GaInAgLa(110) surface in F$\bar{4}$3m, no. 216, 12.6 Å thick film; HSE12+SOC; electron work function 3.69 eV
PdZr$_2$H$_2$(100) surface in I4/mmm, no. 139, 6.3 Å thick film; DFT-HSE06; electron work function 3.95 eV
CrMo$_4$W$_4$(010) surface in Fmmm, no. 69, 4.7 Å thick film; DFT-r2SCAN; electron work function 4.21 eV
β-LiSn in I41/amd, (001) surface, 10.7 Å film; DFT-PBEsol; electron work function 3.86 eV
B2 ZnSc(110) surface in Pm$\bar{3}$m, no. 221, 11.7 Å thick film; DFT-PBEsol; electron work function 3.91 eV
Pd$_2$MgAs, (001) film, slab thickness of about 8 Å, indexed in the ordered cell, Mg atoms nearest the surface replaced with Zn; DFT-PBEsol; electron work function 4.92 eV
CoRuSc$_2$(110) surface in Fm$\bar{3}$m, no. 225, 4.4 Å thick film; DFT-PBEsol; electron work function 3.63 eV
MoNiCu2 in P4mm, (110) surface, 5.5 Å film; MS-PBEl; electron work function 4.33 eV
In$_3$Zn$_2$, (100) film, around 11 angstroms thick, outermost indium swapped out for gallium; DFT-HSE06; electron work function 4.25 eV
TaHf$_5$C$_6$(010) surface in C2/m, no. 12, 14.6 Å thick film; DFT-PBEsol; electron work function 3.48 eV
Ga$_2$Co$_5$Mn(100) surface in I4/mmm, no. 139, 10.0 Å thick film; DFT-HSE06 (remark: doubtful); electron work function 4.32 eV
Bi$_2$Eu$_3$S$_4$F$_4$ in I4/mmm, no. 139, sheet, 2-layer-thick film; rVV10; electron work function 3.39 eV
VHf$_4$N$_4$(110) surface in I4/m, no. 87, 9.8 Å thick film; r2SCAN+SOC; electron work function 2.84 eV
V5Cu in Cmmm, (010) surface, 18.0 Å film; DFT (LDA); electron work function 4.96 eV
BaCu4P2 in C2/m, (110) surface, 11.4 Å film; HSEsol+SOC; electron work function 4.67 eV
PtB (platinum monoboride) in P$\bar{3}$m1, no. 164, (11$\bar{2}$0) slab, 6.1 Å thick film; DFT-r2SCAN; electron work function 4.95 eV
PdIrNb$_2$Si$_2$(010) surface in Pmc2$_1$, no. 26, 7.3 Å thick film; r2SCAN+D3(BJ)-ATM; electron work function 4.52 eV
Co$_2$AsTe$_2$ in P6$_3$/mmc, no. 194, sheet, 3-layer-thick film; r2SCAN+D3(BJ); electron work function 4.77 eV
AlGaAu$_2$Ca(100) surface in I$\bar{4}$m2, no. 119, 6.2 Å thick film; DFT-r2SCAN; electron work function 3.77 eV
PtCu in I41/amd, (001) surface, 3.8 Å film; DFT-HSE06; electron work function 5.20 eV
InBi$_2$SbTe$_6$, (010) film, slab thickness of about 10 Å, indexed in the ordered cell, Sb atoms nearest the surface replaced with Ga; DFT-HSE06; electron work function 4.27 eV
Ni2SeTe2 in P-1, (001) surface, 5.0 Å film; DFT-r2SCAN; electron work function 4.94 eV
Pt$_3$RhNb$_4$(110) surface in P4/mmm, no. 123, 9.9 Å thick film; SOGGA; electron work function 4.38 eV
ZnCoIr$_2$(110) surface in P4mm, no. 99, 3.8 Å thick film; HSEsol (remark: doubtful); electron work function 4.82 eV